Simulation summary

| Compound | Symmetry | Case | Method | Result | experimental value |
|---|---|---|---|---|---|
| ordered ScGa₀.₅Al₀.₅O₃ | Cm, monoclinic | - | DFT-PBEsol | ρ 4.290 g/cm^3; average nearest-neighbor distance ⟨dNN⟩ 1.923 Å; unit-cell edge length a 11.77 Å; b 3.054 Å; c 6.362 Å; conventional-cell β 106.9 ° | - |
| antifluorite Rb2S | Fm-3m | -2% biaxial strain in the (001) plane | DFT-PBE | ρ 2.917 g/cm^3; average nearest-neighbor distance ⟨dNN⟩ 3.349 Å; shortest Rb–neighbor distance in the first coordination shell 3.349 Å; largest Rb–ligand distance in the first coordination shell 3.349 Å; lattice strain Δd/d0 of the (001) planes 1.337 % | unstrained Rb2S (Fm-3m): density 2912 kg/m³, or 2.912 g/cm³ (298 K) |
| Pb3Hf3N8 | Imm2 | - | DFT-PBE | ρ 10.21 g/cm^3; average nearest-neighbor distance ⟨dNN⟩ 2.181 Å; unit-cell edge length a 6.582 Å; b 6.587 Å; c 9.525 Å; mean radius of the first coordination shell around the lead site 2.303 Å | - |
| ordered Mg₀.₅Zn₀.₅Se | P3m1, trigonal | P3m1 atomic arrangement with 12% mixed pairs | DFT (LDA) | ρ 4.378 g/cm^3; average nearest-neighbor distance ⟨dNN⟩ 2.463 Å; unit-cell edge length a 4.035 Å; c 26.65 Å | - |